DFT results

| Compound | Space group | Theory | Result | experiment |
|---|---|---|---|---|
| KRbSe4Te | Cm, #8 | r2SCAN+rVV10 shifted to the HSE06 gap | refractive index at long wavelengths 2.81; electronic permittivity 7.91; refractive index at 589 nm 3.47; birefringence at long wavelengths 0.430; birefringence at 589 nm 0.551; onset of direct absorption at 1 per μm 1.73 eV | - |
| GeInO3 | P-31m, #162 | r2SCAN shifted to the HSE06 gap | refractive index at long wavelengths 1.90; electronic permittivity 3.62; refractive index at 589 nm 1.96; birefringence at long wavelengths 0.056; birefringence at 589 nm 0.105; Abbe number 19 | - |
| Li2BaV2O7 | R32 | r2SCAN shifted to the HSE06 gap | refractive index at long wavelengths 1.75; electronic permittivity 3.06; refractive index at 589 nm 1.79; birefringence at long wavelengths 0.039; birefringence at 589 nm 0.036; Abbe number 27 | - |
| Cs3F8W | I-42m, #121 | r2SCAN+U shifted to the HSE06 gap | refractive index at long wavelengths 1.59; electronic permittivity 2.53; refractive index at 589 nm 1.61; birefringence at long wavelengths 0.013; birefringence at 589 nm 0.013; Abbe number 59 | - |
| litidionite (CuKNaO10Si4) | - | r2SCAN shifted to the HSE06 gap | refractive index at long wavelengths 1.53; electronic permittivity 2.33; refractive index at 589 nm 1.54; birefringence at long wavelengths 0.033; birefringence at 589 nm 0.036; Abbe number 75 | refractive index 1.574 (litidionite, triclinic, at 589 nm, single value) |
| AgCsS3U | Cmcm, #63 | r2SCAN+rVV10 shifted to the HSE06 gap | refractive index at long wavelengths 2.28; electronic permittivity 5.21; refractive index at 589 nm 2.46; birefringence at long wavelengths 0.285; birefringence at 589 nm 0.462; onset of direct absorption at 1 per μm 2.46 eV | - |
| ClHLi2O | P4mm, #99 | r2SCAN+rVV10 shifted to the HSE06 gap | refractive index at long wavelengths 1.62; electronic permittivity 2.64; refractive index at 589 nm 1.64; birefringence at long wavelengths 0.033; birefringence at 589 nm 0.033; Abbe number 58 | - |
| CsNaSe3V | Cmcm, #63 | r2SCAN+rVV10 shifted to the HSE06 gap | refractive index at long wavelengths 2.57; electronic permittivity 6.58; refractive index at 589 nm 2.73; birefringence at long wavelengths 0.393; birefringence at 589 nm 0.494; onset of direct absorption at 1 per μm 1.52 eV | - |
| F2Mn3O4 | P2_1/c, #14 | r2SCAN+U shifted to the HSE06 gap | refractive index at long wavelengths 2.61; electronic permittivity 6.80; refractive index at 589 nm 4.09; birefringence at long wavelengths 0.242; birefringence at 589 nm 2.592; onset of direct absorption at 1 per μm 1.86 eV | - |
| AcCsF6Zn | Imma, #74 | r2SCAN shifted to the HSE06 gap | refractive index at long wavelengths 1.50; electronic permittivity 2.24; refractive index at 589 nm 1.51; birefringence at long wavelengths 0.008; birefringence at 589 nm 0.008; Abbe number 92 | - |
| CaCl6K2V | Fm-3m, #225 | r2SCAN+U+rVV10 shifted to the HSE06 gap | refractive index at long wavelengths 1.67; electronic permittivity 2.79; refractive index at 589 nm 1.69; Abbe number 44; onset of direct absorption at 1 per μm 5.22 eV; calculated onset above band gap 1.06 eV | - |
| Sm2SiAt2 | R-3m | r2SCAN+rVV10 shifted to the HSE06 gap | refractive index at long wavelengths 3.82; electronic permittivity 14.6; refractive index at 589 nm 2.30; birefringence at long wavelengths 1.189; birefringence at 589 nm 1.461; onset of direct absorption at 1 per μm 0.67 eV | - |
| AuKO8S2 | P-1, #2 | r2SCAN shifted to the HSE06 gap | refractive index at long wavelengths 1.85; electronic permittivity 3.41; refractive index at 589 nm 1.92; birefringence at long wavelengths 0.367; birefringence at 589 nm 0.463; Abbe number 14 | - |
| Rb3NaMn2Cl8 | P-3m1 | r2SCAN+U+rVV10 shifted to the HSE06 gap | refractive index at long wavelengths 1.62; electronic permittivity 2.61; refractive index at 589 nm 1.64; birefringence at long wavelengths 0.032; birefringence at 589 nm 0.034; Abbe number 44 | - |
| Ag2Cl6HgMn | R3, #146 | r2SCAN+U+rVV10 shifted to the HSE06 gap | refractive index at long wavelengths 2.00; electronic permittivity 3.98; refractive index at 589 nm 2.07; birefringence at long wavelengths 0.144; birefringence at 589 nm 0.178; onset of direct absorption at 1 per μm 2.83 eV | - |
| F9Ni2SrTl3 | P-3m1, #164 | r2SCAN+U shifted to the HSE06 gap | refractive index at long wavelengths 1.77; electronic permittivity 3.12; refractive index at 589 nm 1.80; birefringence at long wavelengths 0.000; birefringence at 589 nm 0.000; Abbe number 35 | - |